First-principles data

## bare RuAl(110), surface Ru atom (bonded to H, 6 Al and 4 Ru; 0.1 Å above the adsorbate-free surface's top heavy atom; one of 2 alike) beside reacted SiH3(NiPr2) (split into C6H15NSi (on Al and Ru) and 2 × H (on Ru)), coverage 1.00 per nm²
r²SCAN on r²SCAN+rVV10 geometries results
remark: other products may be lower
Q_Bader of Ru (ground state): -1.74 e
QTAIM charge of Ru in the presence of the core hole, including the hole's charge: -1.56 e

## bare (0001)-oriented ruthenium surface, surface Ru atom (bonded to 9 Ru, and to W of the adsorbate; level with the adsorbate-free surface's top heavy atom) beside reacted W(NtBu)2(NMe2)2 (split into C10H24N3W (on Ru) and C2H6N (on Ru)), at a coverage of 0.63/nm²
r²SCAN on r²SCAN+rVV10 geometries results
remark: other products may be lower
Q_Bader of Ru (ground state): -0.18 e
QTAIM charge of Ru in the presence of the core hole, including the hole's charge: -0.46 e